Simulation summary

* gamma-Ge3N4 (111) surface (space group Fd-3m), outermost layer half a layer of Ge, subsurface Ge and 4 N: DFT-r2SCAN specific surface energy 2.59 J/m2
* Ta4CoP (space group P4/mcc), (001) surface, ending in half a plane of CoP over 4 Ta: DFT-r2SCAN specific surface energy 2.66 J/m2